Simulation summary

compound; symmetry; system; method; remark; result
Al3Pt; Pm-3m; -; DFT (PBEsol); -; "DOS near E_F (about ±0.2 eV) 0.437 states/eV per atom; average v_F 6.768 10⁵ m/s"
Lu4CS2; Cmmm; -; DFT (PBEsol); -; E_form -1.33 eV/atom
RuCuBi2O6; R3; -; HSE06 hybrid DFT; "not the ground state; doubtful"; volume 13.6 Å³/atom
ordered Mg₀.₅Cd₀.₂₅Zn₀.₂₅Te; Cm; +1.5% strain along [010], no Poisson relaxation; AM05; -; computed energy band gap 1.38 eV